First-principles data

crystal & space group & theory & estimated Vickers hardness (empirical correlation) [GPa] & longitudinal acoustic velocity (polycrystalline average) [km s⁻¹] & transverse elastic wave velocity in the polycrystal [km s⁻¹] & elastic-constant Debye temperature TD [K] \\
\hline
Ga3InN4 & P-43m & PET-MAD-S 1.6 (machine-learned potential) & 13.92 & 6.828 & 3.800 & 545.0 \\